DFT results

Pb5SnS5Te [P3m1], -3% equibiaxial strain in (11-20), other strain components zero by HSE06 hybrid DFT => density of states within about 0.4 eV of the Fermi energy 0.053 states/eV per atom
CuPb2As3 [Cc], biaxial ε∥ = +3%, (010) plane by DFT-LDA => density of states within about 0.4 eV of the Fermi energy 0.299 states/eV per atom, mean biaxial stress (tension positive) 2.468 GPa
In6N3PAs2 [P31m], at 4 GPa by HSE06 hybrid DFT => density of states within about 0.4 eV of the Fermi energy 0.095 states/eV per atom
Sc4PAsBiSb [P2/m] by WC => density of states within about 0.4 eV of the Fermi energy 0.293 states/eV per atom
MnAg3S4 [I-42m] by DFT-LDA => density of states within about 0.4 eV of the Fermi energy 0.445 states/eV per atom, spin polarization P close to the Fermi level 31.50 %, maximum site-projected spin moment 1.721 μB
La2Au [Immm] by DFT (PBEsol) => density of states within about 0.4 eV of the Fermi energy 1.425 states/eV per atom, highest Γ-point phonon frequency of the simulation cell 107.6 cm-1, direction-averaged ωp 3.911 eV, bulk resistivity × MFP, directional mean 12.61 10⁻¹⁶ Ω m²
Ti2NbIn [Cmmm] by optB86b-vdW => density of states within about 0.4 eV of the Fermi energy 1.115 states/eV per atom
Ni9GaGe2 [P-3m1] by HSE06 hybrid DFT => density of states within about 0.4 eV of the Fermi energy 0.174 states/eV per atom, spin polarization P close to the Fermi level 64.32 %, maximum site-projected spin moment 0.650 μB
La2Sc4In3Ga3 [I4/mmm] by r²SCAN+SOC => density of states within about 0.4 eV of the Fermi energy 0.624 states/eV per atom, formation energy referenced to the P4/mmm phases of LaSc2In3 and LaSc2Ga3 29.98 meV atom⁻¹
Ti3Ta2NbCu3Ru3 [Cmm2] by HSE06 hybrid DFT => density of states within about 0.4 eV of the Fermi energy 0.395 states/eV per atom, GH 80.71 GPa, Hill Young's modulus EH 214.3 GPa, Hill-averaged Poisson ratio 0.327, aggregate compressional wave velocity VP 5.541 km/s, polycrystalline transverse sound velocity 2.807 km/s
L10 VRh by AM05 => density of states within about 0.4 eV of the Fermi energy 1.087 states/eV per atom
NbWSi [Pnma] by r²SCAN+SOC => density of states within about 0.4 eV of the Fermi energy 0.572 states/eV per atom